Computed values

Within r²SCAN, an H atom (neighbours Ga at 1.70 Å (which has 4 O), In at 1.98 Å (5 O); nearest O at 2.39 and 2.56 Å) at an O vacancy holding two H (charge 0; as two H on metals; the missing O was bonded to 2 In and 2 Ga; nearest metals Ga at 1.8 Å, In at 2.1 Å, Ga at 2.4 Å, In at 2.5 Å and In at 3.6 Å) in InGaZnO4 quenched into the amorphous state at 270 K ps⁻¹ (remark: such values missed their lab check, which had only other elements; a learned potential made the glass) is found to have a ²H QCC (C_Q) of 0.071 MHz and a η_Q of 0.07.